Computed values

LAK on r2SCAN geometries run on amorphous InZnO_x (In/Zn = 1/5), Zn atom (bonded to 4 O; 3.10 Å from the defect) at interstitial H (charge -1; as a hydroxyl; nearest metals Zn at 2.4 Å, Zn at 2.4 Å, In at 2.6 Å, Zn at 2.7 Å and In at 2.9 Å) (remark: such values missed their lab check; a learned potential made the glass; it may ionize in a larger cell; metals trap two of the electrons, and in HSE06 such forms are almost never as stable as charge +1) finished: ⁶⁷Zn NMR quadrupolar coupling parameter C_Q = 21.8 MHz